First-principles data

tetragonal INb2Se8 [I422]; PET-OMat-S (machine-learned potential); elastic constant C44 1.63 GPa; Poisson's ratio (Voigt–Reuss–Hill average) 0.330